Computed values

Task: estimate the r2SCAN meta-GGA result for Ti2HfCN2 (space group Imm2) (remark: doubtful: it includes the strain energy of another functional's geometry).
Answer: formation enthalpy -1.70 eV/atom

Q: What does MACE-MPA-0+D3(BJ) (machine-learned potential) give for HfTi3O8 (space group Cm)?
A: The atomic volume is 12.7 Å³ per atom.

Q: What does SCAN give for hafnium ditelluride (space group P-3m1)?
A: The mean density of states in a window of roughly ±0.2 eV centred on E_F is 0.247 states/eV per atom and the ⟨v_F⟩ is 4.923 10⁵ m/s.

Q: What does MACE-MPA-0 (machine-learned potential) give for Hg4SSeTe2 (space group R3m)?
A: The atomic volume is 33.1 Å³ per atom.

Task: estimate the GW (G0W0@PBE) result for Se1 Te1 W1 (space group P-3m1).
Answer: theoretical minimum vertical band gap 1.635 eV

Task: estimate the DFT (PBE) result for Ge4 Nb1 Ti1 (space group F222).
Answer: distance from Nb to its farthest first-shell neighbor 2.910 Å

Q: What does SCAN give for As1 Nb2 O10 Ta1 (space group Pm) (-3% uniaxial strain along [010])?
A: The m_h* (harmonic average over directions) is 1.787 m0.

Q: What does r2SCAN+SOC give for As1 Au1 Cl1 Li1 (space group Pmmn) (remark: doubtful: it includes the strain energy of another functional's geometry)?
A: The formation enthalpy is -0.81 eV/atom.

Task: estimate the DFT (PBEsol) result for AgCu2Sn (space group F-43m) (at 16 GPa).
Answer: theoretical bandgap 0.00 eV

Task: estimate the PET-MAD-S 1.6 (machine-learned potential) result for ZrNF (space group F-43m).
Answer: v_L (polycrystal) 7.039 km s⁻¹, polycrystalline shear wave velocity 3.169 km s⁻¹ and Debye temperature (elastic) 470.9 K

Q: What does DFT-LDA give for Li1 Pd7 (space group Fm-3m)?
A: The atomic volume is 13.8 Å³ per atom.

Task: estimate the DFT (PBEsol) result for Mg1 S2 Se2 Zn3 (space group P3m1) (+2% uniaxial strain along [1-100]).
Answer: m_h* (harmonic average over directions) 0.408 m0, E(ε) − E(0) 1.866 meV atom⁻¹ and tension-positive uniaxial stress 1.458 GPa